Computed values

formula  method  remark  Eb at the lowest-energy site, relative to the free atom (positive = bound) [eV]  penetration transition-state energy vs. free atom [eV]  energy relative to an adatom on the pristine sheet at its deepest site [eV]  energy at the top of the pass-through path measured from the adatom state on the pristine monolayer [eV]
one Ca adatom on free-standing graphene with a H-saturated four-atom hole (one C and its three neighbours removed), one H per each of 6 edge atoms  HSE06+rVV10 on r²SCAN+rVV10 geometries  the same calculation in r2SCAN+rVV10 missed its lab check  2.19  -1.70  -1.29  -0.80